Compound, Space group, Functional, Result
manganese ruthenium selenide MnRu₂Se₅, P2₁, r2SCAN+rVV10, formation energy per atom -0.59 eV/atom
copper nickel telluride CuNi₂Te₄, Fd3̄m, r²SCAN, cell volume per atom 22.5 Å^3/atom
intermetallic NbInSn, Cmce, r²SCAN, ρ_calc 7.84 g/cm³; E_compound − E_competing phases 38 meV/atom; energy of cohesion 4.13 eV/atom; DOS at the Fermi level 0.36 per eV per atom
hafnium aluminum phosphide Hf₆AlP₂, Ibam, r2SCAN+rVV10, ρ_calc 11.71 g/cm³; energy of cohesion 6.51 eV/atom; DOS at the Fermi level 0.309 per eV per atom
calcium beryllium phosphide CaBe₅P₄, P2₁/c, r²SCAN, cell volume per atom 14.7 Å^3/atom
MoH₂F₈, C2, HSE, computed min. direct gap 5.50 eV
magnesium molybdenum nitride Mg₃MoN₄, Fmm2, r²SCAN, ρ_calc 4.46 g/cm³; E_compound − E_competing phases 130 meV/atom; energy of cohesion 4.61 eV/atom
cobalt platinum telluride CoPt₂Te₄, P3̄m1, r2SCAN+rVV10, computed VBM–CBM gap 0.00 eV